First-principles data

r2SCAN+rVV10 gives Re2NS2Cl11 (space group C2/c) an absolute local spin moment on Re including SOC of 1.27 μ_B.